Bi on Nb's site in Nb2N (P-31m) was studied in RPBE on r2SCAN geometries (remark: not checked against measurements), where its solution energy of Bi relative to bulk Bi and bulk Nb equals 4.66 eV.
An ordered monolayer of the carboxylic acid C7H6O2 (R-COOH → RCOO* + H*, R = phenyl, H* on a surface anion) on unpassivated (110) face of rutile-structured GeO2 was studied in BEEF-vdW on rev-vdW-DF2 geometries (remark: not checked against measurements; sensitive to the slab's thickness; a small difference, which magnifies errors), where its reaction energy ΔEr per molecule inserted into the monolayer (from 2.80 to 3.74 molecules/nm², negative if downhill) equals -1.3 eV and its reaction energy ΔEr per molecule inserted into the monolayer (from 3.74 to 4.20 molecules/nm², negative if downhill) equals -0.3 eV.
Within ωB97M-V//ωB97X-D3(BJ), the gas-phase dissociation CrCpF⁺ → CrF + Cp⁺ (remark: not checked against measurements) is found to have a fragmentation energy at 0 K of 4.42 eV.
The etch step (*Ge)(*GeH)GeCl2 + HCl(g) → (*Ge)GeCl3 + *GeH2 (HCl breaking the Ge-Ge chain bond; once the site has reacted with 1 HCl) on Ge(110) surface with each topmost Ge atom bonded to one H atom (simulation cell of 1.36 nm²) was studied in RPBE//r2SCAN+rVV10 (remark: not checked against measurements; other bonds change too), where its energy of reaction (infinitely separated reactants to product) equals 0.07 eV.
a free-standing (0001) film of 7 cation layers cut from wurtzite (P63mc) ZnO (2×2 cell, with 2 × (OH⁻ added on the positive face and H⁺ added on the negative face), doped with 1 Be for Zn per 36 Å² cell, dopants in the outermost cation layer at the polarization's negative face) was studied in r2SCAN+rVV10 (remark: this method missed its lab check), where its E_seg of Be from mid-film, negative = favorable equals -0.350 eV per Be.
Substitutional B (B_Nb) in the off-centre configuration in hexagonal niobium disilicide (NbSi2) (P6_222) was studied in RPBE (remark: not checked against measurements; only metastable, as the same atoms are lower as a pair), where its relative formation energy of B (most stable site = 0) under extreme Si-rich conditions, at which a native defect forms at no energy cost equals 0.97 eV.
Within DFT (PBEsol), the band of the Si-O stretch of OH bonded to Si (the higher in wavenumber of 2 such; one mode per cell) at the reacting site after the step Zn-O-H* + Hf(NMe2)4 → Zn-O-Hf(NMe2)3* + HNMe2 (earlier: ZnMe2 binds at O-H and loses Me as CH4, then H2O replaces the grafted group's Me with OH, releasing CH4) on α-cristobalite SiO2(101) surface with 4.9 single silanol groups per nm² (in-plane cell area of 1.6 nm²) (remark: the product may have lower forms) is found to have a bond length averaged over the stretching bonds of 1.615 Å.
Within RPBE on rescaled r2SCAN geometries, a free-standing 1.02 nm diameter [100] nanowire of HfN (Fm-3m) (32 atoms per repeat, as Hf16N16) (remark: this method missed its lab check on elements' work functions) is found to have a work function of 2.39 eV.